Relaxed structures from a DFT study of interstitial Ni at the Ga core of the 90° Shockley partial in GaAs (F-43m)

They can include metastable forms and reference structures, such as a clean host or a free molecule. Learned potentials proposed many of the starting structures, and made any amorphous part.

The defect in the dipole's cell (As288Ga288Ni), relaxed in r2SCAN:
577
Lattice="19.6274 -19.6999 0.0151 21.968 19.6999 -0.0305 0 0 16.0337" pbc="T T T"
Ga 22.719 -15.996 0.008
As 15.68 -13.528 0.01
As 22.622 -13.539 0.006
Ga 18.002 -12.708 0.011
As 10.981 -10.247 0.022
As 17.971 -10.248 0.008
Ga 20.291 -9.433 0.005
As 20.328 -6.974 0.006
As 27.202 -6.991 -0.001
Ga 22.645 -6.151 0.002
Ga 29.505 -6.203 0.019
Ga 8.579 -6.121 0.023
As 8.487 -3.671 0.029
As 15.858 -3.681 -0.003
As 22.771 -3.691 0.001
As 29.563 -3.745 0.012
Ga 3.805 -2.866 0.014
Ga 18.212 -2.866 0.004
Ga 25.089 -2.862 -0.007
As 18.547 -0.421 0.001
Ga 1.102 0.417 0.018
Ga 7.843 0.432 0.021
As 35.444 2.829 0.003
As 21.146 2.872 -0.003
As 14.36 2.993 -0.009
Ga 16.641 3.747 -0.001
Ga 23.475 3.709 -0.006
Ga 37.756 3.714 -0.013
As 30.603 6.108 0.031
As 16.71 6.183 0.005
As 23.582 6.163 -0.002
Ga 19.003 6.989 -0.002
Ga 25.91 6.976 0.002
Ga 32.939 6.963 -0.001
As 12.131 9.407 -0.013
As 19.021 9.436 0.003
As 25.943 9.435 -0.002
Ga 14.427 10.201 0.026
Ga 21.317 10.264 -0.006
Ga 28.268 10.258 0.011
As 21.276 12.719 -0.01
As 28.235 12.719 -0.005
Ga 16.685 13.462 -0.01
Ga 23.578 13.544 -0.012
As 23.468 15.999 -0.023
Ga 18.846 16.799 -0.021
As 3.443 -0.415 0.073
Ga 30.587 3.623 0.085
As 14.402 12.641 0.068
Ga 31.872 -3.017 0.215
Ga 13.888 0.606 0.262
As 32.429 -0.626 0.723
Ga 11.661 0.608 1.332
As 34.722 -0.616 1.741
Ga 12.18 -6.056 1.949
As 12.252 -3.579 1.867
As 28.794 -0.474 1.949
Ga 24.334 0.428 1.933
As 10.97 2.93 1.903
Ga 8.703 7.007 1.944
As 16.98 -16.814 2.011
Ga 19.285 -15.983 2.014
As 19.17 -13.531 2.012
As 26.042 -13.5 1.988
Ga 14.473 -12.74 2.016
Ga 21.476 -12.714 2.009
As 14.467 -10.258 2.01
As 21.44 -10.259 2.007
As 28.305 -10.261 1.988
Ga 30.614 -9.512 2.001
Ga 9.816 -9.387 2.031
Ga 16.803 -9.431 2.014
Ga 23.741 -9.432 2.006
As 30.605 -7.084 2.007
As 16.843 -6.963 2.019
As 23.771 -6.98 2.005
As 9.827 -6.897 2.017
Ga 19.181 -6.151 2.012
Ga 26.075 -6.175 2.001
As 5.015 -3.668 2.029
As 19.32 -3.691 2.02
As 26.17 -3.717 1.998
Ga 35.104 -3.035 2.007
Ga 21.654 -2.856 2.004
Ga 28.473 -2.932 2.013
Ga 14.699 -2.805 1.972
As 21.981 -0.408 1.985
Ga 17.508 0.411 2.03
Ga 39.269 0.433 1.97
As 4.232 2.872 1.998
As 17.719 2.869 2.004
As 24.64 2.875 1.987
Ga 34.155 3.578 2.008
Ga 20.021 3.699 2.003
Ga 27.011 3.673 1.998
Ga 6.482 3.761 1.963
Ga 13.214 3.817 1.969
As 27.089 6.141 2
As 34.102 6.078 1.995
As 13.271 6.236 2.001
As 20.128 6.154 2.003
Ga 29.436 6.947 2.041
Ga 15.574 6.982 2.01
Ga 22.435 6.988 2.002
As 15.58 9.418 2.025
As 22.47 9.445 2.001
As 29.462 9.433 2.014
Ga 17.868 10.239 2.008
Ga 24.784 10.272 2.001
As 17.829 12.687 2.007
As 24.756 12.733 1.996
Ga 20.112 13.524 1.996
Ga 27.073 13.571 2.003
As 20 15.977 1.983
Ga 22.28 16.817 1.98
As 21.954 19.274 1.982
Ga 32.889 -6.305 2.114
Ga 7.335 -2.789 2.063
As 15.217 -0.396 2.06
Ga 4.641 0.424 2.064
As 31.709 2.774 2.137
As 32.854 -3.873 2.238
As 7.025 -0.332 2.185
Ga 31.036 0.399 2.453
As 11.773 -0.362 3.654
Ga 11.194 -2.749 3.921
As 38.072 -0.429 3.912
Ga 27.65 0.407 3.903
Ga 35.69 0.417 3.878
Ga 9.857 3.805 3.927
As 9.845 6.235 3.942
As 20.436 -16.823 4.017
Ga 22.728 -15.994 4.02
As 15.676 -13.54 4.015
As 22.617 -13.544 4.013
Ga 18 -12.716 4.014
Ga 24.908 -12.719 4.008
As 10.982 -10.259 4.027
As 17.972 -10.257 4.013
As 24.865 -10.274 4.008
Ga 27.161 -9.481 3.997
Ga 13.306 -9.385 4.008
Ga 20.292 -9.44 4.011
As 20.33 -6.983 4.011
As 27.159 -7.046 4.005
As 13.326 -6.898 3.988
Ga 29.468 -6.336 4.011
Ga 22.643 -6.153 4.007
Ga 15.683 -6.108 4.021
Ga 8.672 -5.996 4.026
As 29.463 -3.92 4
As 36.233 -3.769 4.031
As 22.767 -3.697 4.005
As 15.783 -3.642 4.028
As 8.697 -3.487 4.028
Ga 3.776 -2.877 4.019
Ga 25.08 -2.875 3.999
Ga 18.167 -2.848 4.017
As 3.436 -0.422 4.015
As 25.353 -0.421 3.973
Ga 1.121 0.422 3.993
Ga 20.879 0.422 4.022
As 28.151 2.831 4.025
As 14.288 2.869 3.958
As 21.157 2.873 4.003
As 35.415 2.86 3.995
As 7.573 3.001 3.986
Ga 16.582 3.682 4.002
Ga 23.488 3.705 3.996
Ga 37.753 3.702 3.977
As 16.681 6.137 4.012
As 23.596 6.166 4
Ga 32.941 6.949 4.008
Ga 12.137 7.014 4.003
Ga 18.98 6.96 4.006
Ga 25.926 6.99 4.001
As 12.128 9.441 4.009
As 19.009 9.413 4.007
As 25.969 9.46 4.001
Ga 14.437 10.191 4.038
Ga 21.305 10.25 4.005
Ga 28.3 10.305 4.01
As 21.267 12.706 4
As 28.305 12.789 3.999
Ga 16.685 13.48 4.018
Ga 23.568 13.533 3.997
As 23.448 15.987 3.987
Ga 18.847 16.819 3.979
As 18.532 -0.405 4.074
Ga 14.069 0.396 4.054
Ga 30.571 3.614 4.132
As 30.597 6.1 4.073
As 14.42 12.621 4.078
Ga 31.671 -3.044 4.242
Ga 8.071 0.611 4.273
As 31.157 -0.639 4.77
Ga 10.308 0.601 5.324
As 28.855 -0.622 5.762
As 34.776 -0.479 5.927
Ga 39.245 0.421 5.927
As 10.938 2.923 5.907
As 16.957 -16.823 6.015
Ga 19.27 -15.995 6.019
As 19.16 -13.54 6.021
As 26.043 -13.504 6.024
Ga 14.509 -12.698 6.02
Ga 21.469 -12.723 6.019
As 21.432 -10.268 6.017
As 28.308 -10.261 6.002
As 14.485 -10.231 6.009
Ga 30.609 -9.486 6.03
Ga 9.818 -9.388 6.03
Ga 16.817 -9.42 6.016
Ga 23.733 -9.443 6.01
As 30.603 -7.056 6.039
As 16.855 -6.961 6.011
As 23.757 -6.994 6.012
As 9.828 -6.897 6.028
Ga 19.19 -6.15 6.013
Ga 26.062 -6.205 6.011
Ga 12.176 -6.048 6.012
As 26.134 -3.758 6.01
As 4.995 -3.697 6.014
As 19.32 -3.695 6.009
As 12.231 -3.562 6.015
Ga 28.43 -3.027 5.985
Ga 21.656 -2.862 6.009
Ga 35.077 -2.944 6.018
Ga 7.303 -2.809 6.01
As 21.995 -0.416 6.017
Ga 4.467 0.414 6.05
Ga 24.311 0.44 5.997
As 4.232 2.877 6.011
As 17.698 2.865 6.012
As 24.623 2.885 6.008
Ga 13.23 3.709 5.97
Ga 20.015 3.688 6.005
Ga 26.978 3.701 6.001
Ga 34.235 3.693 6.038
Ga 6.497 3.756 6.016
As 20.123 6.147 6.009
As 13.256 6.159 5.991
As 27.078 6.162 6.013
As 34.155 6.156 6.011
Ga 8.708 7.001 5.964
Ga 15.553 6.955 6.017
Ga 22.434 6.977 6.004
Ga 29.421 6.976 6.048
As 15.572 9.398 6.038
As 22.467 9.435 6.006
As 29.457 9.453 6.022
Ga 17.866 10.219 6.011
Ga 24.782 10.259 6.004
As 17.835 12.665 6.01
As 24.748 12.717 5.998
Ga 20.112 13.528 6.001
Ga 27.064 13.549 5.996
As 19.999 15.987 5.988
Ga 22.279 16.826 5.988
As 21.969 19.286 5.962
Ga 32.897 -6.293 6.092
Ga 14.646 -2.781 6.057
As 6.748 -0.399 6.08
Ga 17.338 0.419 6.072
As 32.867 -3.858 6.173
As 14.948 -0.333 6.2
As 31.909 2.826 6.152
Ga 32.551 0.444 6.46
As 10.192 -0.386 7.632
Ga 10.812 -2.77 7.92
As 25.513 -0.42 7.938
Ga 27.904 0.42 7.897
Ga 35.928 0.393 7.882
Ga 9.873 3.769 7.929
As 20.428 -16.825 8.025
Ga 22.72 -15.996 8.024
As 15.68 -13.529 8.027
As 22.622 -13.539 8.023
Ga 18.002 -12.708 8.027
Ga 24.904 -12.679 8.014
As 10.981 -10.248 8.038
As 17.971 -10.249 8.024
As 24.878 -10.235 8.015
Ga 13.314 -9.409 8.017
Ga 20.291 -9.434 8.021
Ga 27.183 -9.44 8.006
As 20.328 -6.975 8.021
As 27.202 -6.992 8.017
As 13.353 -6.936 7.997
Ga 22.645 -6.151 8.018
Ga 29.505 -6.203 8.036
Ga 8.594 -6.113 8.032
Ga 15.704 -6.136 8.019
As 36.225 -3.795 8.005
As 8.499 -3.657 8.03
As 15.831 -3.68 8.017
As 22.774 -3.691 8.013
As 29.564 -3.745 8.029
Ga 3.799 -2.866 8.027
Ga 18.195 -2.867 8.018
Ga 25.092 -2.862 8.008
As 18.546 -0.423 8.018
As 38.222 -0.436 7.964
Ga 1.1 0.416 8.034
Ga 20.864 0.423 8.001
As 35.444 2.829 8.02
As 7.628 2.881 7.996
As 21.146 2.872 8.013
As 28.188 2.859 7.982
As 14.358 3 8.009
Ga 16.642 3.749 8.018
Ga 23.475 3.709 8.01
Ga 37.756 3.713 8.004
As 30.603 6.108 8.047
As 9.84 6.203 7.963
As 16.71 6.184 8.022
As 23.583 6.164 8.014
Ga 12.138 6.976 7.993
Ga 19.003 6.99 8.015
Ga 25.912 6.978 8.018
Ga 32.94 6.963 8.016
As 12.132 9.408 8.004
As 19.021 9.436 8.019
As 25.946 9.439 8.015
Ga 14.428 10.202 8.042
Ga 21.317 10.264 8.01
Ga 28.271 10.264 8.027
As 21.276 12.719 8.006
As 28.244 12.727 8.01
Ga 16.685 13.463 8.007
Ga 23.578 13.543 8.003
As 23.464 15.998 7.992
Ga 18.845 16.799 7.996
As 3.441 -0.415 8.088
Ga 7.901 0.4 8.063
Ga 30.588 3.623 8.101
As 14.402 12.642 8.085
Ga 31.872 -3.017 8.232
Ga 13.907 0.614 8.287
As 32.429 -0.627 8.74
Ga 11.65 0.613 9.299
As 34.722 -0.616 9.758
As 12.232 -3.549 9.888
Ga 24.335 0.428 9.948
As 10.967 2.926 9.917
As 16.98 -16.814 10.027
Ga 19.285 -15.984 10.03
As 19.17 -13.532 10.028
As 26.043 -13.504 10.002
Ga 14.472 -12.74 10.033
Ga 21.476 -12.714 10.025
As 14.468 -10.258 10.026
As 21.44 -10.259 10.023
As 28.306 -10.262 10.006
Ga 30.614 -9.512 10.018
Ga 9.817 -9.386 10.045
Ga 16.804 -9.432 10.03
Ga 23.741 -9.431 10.022
As 30.605 -7.084 10.025
As 16.844 -6.965 10.034
As 23.771 -6.98 10.021
As 9.827 -6.897 10.031
Ga 19.183 -6.152 10.027
Ga 26.076 -6.175 10.018
Ga 12.175 -6.036 9.967
As 5.008 -3.672 10.038
As 19.327 -3.693 10.024
As 26.17 -3.717 10.014
Ga 35.104 -3.036 10.024
Ga 21.658 -2.856 10.013
Ga 28.473 -2.932 10.029
Ga 14.689 -2.799 10.005
As 28.794 -0.474 9.965
As 21.983 -0.408 10
Ga 17.514 0.413 10.048
Ga 39.268 0.433 9.986
As 4.234 2.872 10.013
As 17.721 2.871 10.021
As 24.641 2.875 10.003
Ga 34.155 3.578 10.025
Ga 20.023 3.7 10.02
Ga 27.011 3.673 10.014
Ga 6.488 3.756 9.972
Ga 13.21 3.816 9.989
As 27.089 6.141 10.017
As 34.101 6.078 10.011
As 13.269 6.235 10.019
As 20.128 6.155 10.019
Ga 8.703 7.006 9.963
Ga 15.573 6.981 10.027
Ga 22.435 6.988 10.019
As 15.579 9.417 10.042
As 22.469 9.445 10.017
As 29.462 9.433 10.031
Ga 17.868 10.239 10.024
Ga 24.783 10.271 10.017
As 17.828 12.687 10.023
As 24.754 12.731 10.011
Ga 20.112 13.523 10.012
Ga 27.071 13.568 10.015
As 20.001 15.977 10
Ga 22.28 16.816 9.997
As 21.953 19.273 9.998
Ga 32.889 -6.305 10.132
Ga 7.326 -2.8 10.07
As 15.224 -0.393 10.082
Ga 4.639 0.422 10.075
Ga 29.436 6.947 10.057
As 7.02 -0.343 10.201
As 31.709 2.775 10.154
As 32.854 -3.873 10.256
Ga 31.036 0.399 10.47
As 11.79 -0.358 11.666
Ga 11.141 -2.776 11.938
As 38.072 -0.429 11.929
Ga 27.65 0.407 11.92
Ga 35.69 0.417 11.896
As 20.436 -16.823 12.033
Ga 22.728 -15.995 12.035
As 15.676 -13.54 12.031
As 22.617 -13.544 12.029
Ga 18 -12.716 12.03
Ga 24.907 -12.718 12.02
As 10.983 -10.257 12.043
As 17.973 -10.258 12.029
As 24.864 -10.273 12.023
Ga 27.161 -9.48 12.015
Ga 13.308 -9.38 12.022
Ga 20.292 -9.44 12.027
As 20.331 -6.983 12.026
As 27.159 -7.046 12.022
As 13.325 -6.89 12.003
Ga 29.467 -6.336 12.028
Ga 22.644 -6.152 12.023
Ga 15.689 -6.107 12.037
Ga 8.651 -6.016 12.033
As 29.462 -3.92 12.017
As 36.234 -3.769 12.048
As 22.768 -3.697 12.018
As 15.824 -3.643 12.027
As 8.665 -3.52 12.033
Ga 3.78 -2.879 12.037
Ga 25.08 -2.874 12.015
Ga 18.194 -2.847 12.022
As 3.435 -0.424 12.028
As 25.353 -0.421 11.99
Ga 1.12 0.421 12.008
Ga 20.883 0.423 12.038
As 28.151 2.831 12.041
As 14.294 2.88 11.976
As 21.159 2.874 12.02
As 35.415 2.86 12.012
As 7.568 3.008 12.002
Ga 16.588 3.689 12.02
Ga 23.489 3.704 12.012
Ga 37.753 3.702 11.994
Ga 9.859 3.795 11.95
As 16.683 6.142 12.029
As 9.846 6.227 11.961
As 23.595 6.164 12.017
Ga 12.136 7.013 12.021
Ga 18.982 6.963 12.023
Ga 25.924 6.987 12.018
Ga 32.941 6.95 12.025
As 12.127 9.441 12.027
As 19.01 9.414 12.024
As 25.964 9.455 12.017
Ga 21.306 10.251 12.021
Ga 28.294 10.296 12.026
As 21.267 12.706 12.016
As 28.29 12.776 12.015
Ga 16.685 13.48 12.035
Ga 23.568 13.532 12.013
As 23.451 15.986 12.004
Ga 18.847 16.818 11.996
As 18.538 -0.403 12.091
Ga 14.075 0.412 12.069
Ga 30.571 3.615 12.149
As 30.597 6.101 12.089
Ga 14.437 10.191 12.055
As 14.42 12.62 12.095
Ga 31.67 -3.044 12.259
Ga 8.057 0.619 12.274
As 31.156 -0.639 12.787
Ga 10.279 0.602 13.315
As 28.855 -0.622 13.779
As 34.776 -0.479 13.944
Ga 39.246 0.421 13.944
As 10.942 2.903 13.928
As 16.957 -16.823 14.032
Ga 19.27 -15.995 14.036
As 19.16 -13.54 14.038
As 26.04 -13.495 14.038
Ga 14.509 -12.698 14.036
Ga 21.469 -12.723 14.036
As 21.432 -10.267 14.034
As 28.308 -10.263 14.019
As 14.486 -10.231 14.023
Ga 30.609 -9.486 14.047
Ga 9.817 -9.391 14.047
Ga 16.819 -9.422 14.032
Ga 23.733 -9.443 14.026
As 16.859 -6.962 14.026
As 23.757 -6.993 14.029
As 9.808 -6.898 14.044
Ga 26.061 -6.204 14.028
Ga 12.153 -6.069 14.027
Ga 19.194 -6.149 14.029
As 26.131 -3.757 14.028
As 4.998 -3.7 14.034
As 19.33 -3.695 14.025
As 12.341 -3.58 14.005
Ga 28.428 -3.026 14.002
Ga 21.663 -2.862 14.026
Ga 35.077 -2.944 14.034
Ga 7.312 -2.82 14.03
As 21.996 -0.415 14.035
Ga 24.312 0.44 14.015
As 4.229 2.877 14.027
As 17.703 2.868 14.029
As 24.624 2.885 14.025
Ga 13.23 3.707 13.989
Ga 20.018 3.69 14.022
Ga 26.978 3.701 14.018
Ga 6.488 3.768 14.028
As 20.124 6.148 14.026
As 13.254 6.158 14.009
As 27.078 6.161 14.03
As 34.155 6.157 14.028
Ga 8.709 6.998 13.981
Ga 15.552 6.955 14.035
Ga 22.434 6.977 14.021
As 22.467 9.435 14.023
As 29.455 9.451 14.039
Ga 17.866 10.219 14.028
Ga 24.781 10.257 14.021
As 17.836 12.665 14.027
As 24.745 12.716 14.016
Ga 20.113 13.528 14.019
Ga 27.059 13.546 14.015
As 20.001 15.987 14.005
Ga 22.283 16.826 14.006
As 21.97 19.286 13.979
As 30.603 -7.056 14.056
Ga 32.897 -6.293 14.109
Ga 14.714 -2.781 14.051
Ni 11.236 -1.517 14.058
As 6.742 -0.409 14.074
Ga 4.461 0.412 14.064
Ga 17.34 0.423 14.089
Ga 34.234 3.694 14.054
Ga 29.421 6.975 14.066
As 15.572 9.397 14.055
As 32.866 -3.859 14.189
As 14.954 -0.33 14.212
As 31.909 2.826 14.168
Ga 32.551 0.444 14.476
As 10.134 -0.389 15.781
Ga 27.903 0.419 15.915
Ga 35.928 0.393 15.899
Ga 9.875 3.759 15.944
As 20.428 -16.824 16.042
Ga 24.903 -12.677 16.032
As 24.877 -10.234 16.033
Ga 13.316 -9.411 16.032
Ga 27.183 -9.439 16.022
As 13.357 -6.936 16.008
Ga 15.71 -6.135 16.033
As 36.225 -3.795 16.021
Ga 10.795 -2.81 16.007
As 25.512 -0.42 15.955
As 38.223 -0.436 15.981
Ga 20.864 0.424 16.018
As 7.615 2.903 16.011
As 28.188 2.859 16
As 9.84 6.196 15.979
Ga 12.136 6.975 16.01
